First-principles data

- Ti2NbN3 (I4/mmm), (001) surface, 19.4 Å film: PBEsol WF 3.22 eV
- ordered InSe₀.₅S₀.₅ (P2₁/m): LDA (remark: doubtful: it includes the strain energy of another functional's geometry) ΔEf -0.53 eV per atom
- Al₂Co₃Cu₃(10-10) (R-3m), 4.7 Å film: PBEsol specific surface energy 1.93 J/m2
- ordered In₁.₅Ga₀.₅O₃ (R3), Mo atom occupying an In lattice site (site 2 of 3), 1 in 12: PBEsol length of lattice vector a 5.393 Å, c 14.19 Å, average of the 6 shortest interatomic distances from the doping site 2.083 Å, ΔV_atom/V_atom -0.246 %
- ordered Hf₀.₈Zr₀.₂C(100) (C2/m), 4.7 Å film: PBEsol WF 4.01 eV
- HfS₄V (P2/m), 2D sheet, 1 layer: PBE WF 5.95 eV
- α-quartz GeO2 (P3221): PBEsol calculated lowest direct band-gap energy E_dir 3.413 eV; vs lab value: band gap = 6.6 eV (hexagonal, quartz type)
- Al₂Ni(11-20) (P-3m1), 7.0 Å film: PBEsol specific surface energy 1.58 J/m2